La2VNiO6 in R-3, +0.5% biaxial strain in the (0001) plane by DFT-PBEsol (remark: not the ground state) => N(E) within ~0.2 eV of EF 0.556 states/eV per atom, spin polarization near the Fermi level 37.81 %, max. atomic spin moment ms 1.352 Bohr magnetons, E(ε) − E(0) 0.429 meV per atom, half-trace of the in-plane stress tensor (compression negative) 1.502 GPa
TaNb5As6 in Amm2 by PET-OMat-S (machine-learned potential) => B0 161 GPa
AgZnGaS3 in Cm, +2% biaxial strain in the (001) plane by PET-OMAD-S (machine-learned potential) => mean atomic volume 20.8 Å3/atom
TaRuCo2 in I4/mmm, -0.8% biaxial strain in the (001) plane by DFT-r2SCAN => N(E) within ~0.2 eV of EF 0.706 states/eV per atom, mean carrier speed at the Fermi energy 3.370 10⁵ m/s, E(ε) − E(0) 2.617 meV per atom, half-trace of the in-plane stress tensor (compression negative) -4.029 GPa